{"formula": "cubic strontium calcium sulfide Sr3CaS4", "sg": "#221", "xc": "HSE06+BSE", "refractive index at λ = 589 nm from the Bethe–Salpeter equation": 2.398}